Calculated properties

compound & symmetry & case & method & remark & surface formation energy [J/m²] \\
\hline
ordered PbS₀.₅Se₀.₅(100) & #129 & thickness t = 8.6 Å & GGA-PBE & doubtful: it includes the strain energy of another functional's geometry & 0.22 \\
1T-iridium ditelluride(101̄0) & - & thickness t = 3.4 Å & optB88-vdW & - & 0.92 \\
Ti6CN5 & C2/m & (100) surface, 13.6 Å film & SevenNet-0 (machine-learned potential) & - & 2.63 \\
PbSnS₂(101̄0) & #166 & thickness t = 8.3 Å & GGA-PBE & doubtful: it includes the strain energy of another functional's geometry & 0.42 \\